Calculations on cubic Si3N4 ((001)-plane biaxial strain: +1%, cell clamped out of plane) with DFT-PBE yield an elastic strain energy of 3.413 meV atom⁻¹ and a mean biaxial stress (tension positive) of 6.620 GPa.
Calculations on Ba2TiSnO6 (#123) (under biaxial strain of +1.6% in the (001) plane) with DFT-r2SCAN yield an elastic strain energy of 6.592 meV atom⁻¹ and a mean biaxial stress (tension positive) of 4.988 GPa.
Calculations on ordered Si2.5Ge0.5N4 (#6) (+2.4% uniaxial strain parallel to [010]) with PET-MAD-S 1.6 (machine-learned potential) yield an elastic strain energy of 8.361 meV atom⁻¹ and a uniaxial stress (tension positive) of 10.46 GPa.
With MACE-MPA-0 (machine-learned potential), we obtain for hexagonal diamond (C) (under biaxial strain of +1% in the (0001) plane) an elastic strain energy of 4.431 meV atom⁻¹ and a mean biaxial stress (tension positive) of 12.10 GPa.
Calculations on WMoS3Se (#156) (under biaxial strain of -0.5% in the (0001) plane) with GFN1-xTB (tight binding) (remark: doubtful: it relaxed to a cell whose proportions differ from the given one's by over 8%) yield an elastic strain energy of 0.563 meV atom⁻¹ and a mean biaxial stress (tension positive) of -1.035 GPa.
Calculations on CdZnSe2 (R3m) (+2% biaxial strain in the (0001) plane) with Stillinger-Weber (force field) yield an elastic strain energy of 7.956 meV atom⁻¹ and a mean biaxial stress (tension positive) of 2.488 GPa.
With PET-OMAD-S (machine-learned potential), we obtain for Cu2TlInSe4 (#82) (uniaxial [001] strain of +2.4%, laterally clamped) an elastic strain energy of 3.134 meV atom⁻¹ and a uniaxial stress (tension positive) of 1.669 GPa.
With DFT-PBE, we obtain for AuCuPd (#10) (+2.4% [100]/[010] shear strain) (remark: doubtful: it includes the strain energy of another functional's geometry) an elastic strain energy of 2.496 meV atom⁻¹.
Calculations on ordered CoGe0.25Si0.75 (#146) (under biaxial strain of -0.5% in the (0001) plane) with MACE-MPA-0 (machine-learned potential) yield an elastic strain energy of 0.767 meV atom⁻¹ and a mean biaxial stress (tension positive) of -2.220 GPa.
With MACE-MPA-0+D3(BJ) (machine-learned potential), we obtain for GdAlO3 (R-3c) (+3% uniaxial strain along [1-100]) an elastic strain energy of 8.224 meV atom⁻¹ and a uniaxial stress (tension positive) of 8.396 GPa.
With DFT-PBE, we obtain for ordered W0.5Mo0.5O3 (#25) (under biaxial strain of +2.4% in the (001) plane) (remark: doubtful) an elastic strain energy of 20.86 meV atom⁻¹.
Calculations on ZrMo5N6 (#12) (under biaxial strain of +0.8% in the (001) plane) with PET-OMAD-S (machine-learned potential) yield an elastic strain energy of 2.195 meV atom⁻¹ and a mean biaxial stress (tension positive) of 4.226 GPa.
Calculations on hexagonal-diamond Ge (#194) (-0.5% uniaxial strain parallel to [11-20]) with DFT (LDA) yield an elastic strain energy of 0.228 meV atom⁻¹ and a uniaxial stress (tension positive) of -0.700 GPa.
With PET-OMat-S (machine-learned potential), we obtain for TaNbAsP (#44) (+1% uniaxial strain parallel to [100]) an elastic strain energy of 0.997 meV atom⁻¹ and a uniaxial stress (tension positive) of 1.980 GPa.
Calculations on LuAl3O6 (#146) (-1.6% uniaxial strain parallel to [1-100]) with DFT-PBE yield an elastic strain energy of 2.237 meV atom⁻¹ and a uniaxial stress (tension positive) of -4.519 GPa.
Calculations on cubic Ag2O (uniaxial [110] strain of +1.5%, laterally clamped) with DFT-PBEsol yield an elastic strain energy of 0.801 meV atom⁻¹ and a uniaxial stress (tension positive) of 1.250 GPa.